Calculated properties

At the r2SCAN+rVV10 with PBEsol's Born charges and ε∞ level, SrHfO3 in its perovskite form ((001)-oriented film under +3% biaxial strain, Pnma phase, pseudocubic axes with a ≤ b, single domain, constant strain, T = 0 K) (remark: not checked against measurements) shows a minimum principal static relative permittivity of 25.4, an intermediate principal static dielectric constant of 37.5 and a maximum principal static relative permittivity of 72.8.